We ran DFT-r2SCAN on SrAgNbO4 in P3 and found that its cell volume per atom is 14.6 Å³/atom.